DFT results

At the PW6B95-D3(BJ)//ωB97X-D3(BJ) level, the product complex of the gas-phase ligand exchange MoOF4 + Si2H6 → MoH(O)F3 + SiH3SiH2F (singlet) (remark: not checked against measurements) shows an enthalpy minus the summed enthalpies of the isolated reactants, all at 298 K of -38.7 kJ mol⁻¹.
According to PBE0-D3(BJ)//ωB97X-D3(BJ), the reactant complex of the gas-phase oxidative addition CuI + SiH2Cl2 → Cu(SiH2Cl)ClI (singlet) (remark: not checked against measurements) has an enthalpy minus the summed enthalpies of the isolated reactants, all at 298 K of -78.0 kJ mol⁻¹.
According to ωB97M-V//ωB97X-D3(BJ) (ωB97X-V for some structures), the reactant complex of the gas-phase silylation Ni(tmeda)Cl2 + Si2H6 → Ni(tmeda)(SiH3)Cl + SiH3Cl (triplet; tmeda: tetramethylethylenediamine) (remark: not checked against measurements) has an enthalpy minus the summed enthalpies of the isolated reactants, all at 298 K of -25.4 kJ mol⁻¹.
At the PW6B95-D3(BJ)//ωB97X-D3(BJ) level, the product complex of the gas-phase reaction HfCpCl3 + SiH(OSiH3)3 → HfHCl3 + Si(OSiH3)3(cyclo[CHCHCHCHCH]) (singlet; second reactant: a molecular model of a hydride; surface modeled: silica) (remark: not checked against measurements) shows an enthalpy minus the summed enthalpies of the isolated reactants, all at 298 K of 96.2 kJ mol⁻¹.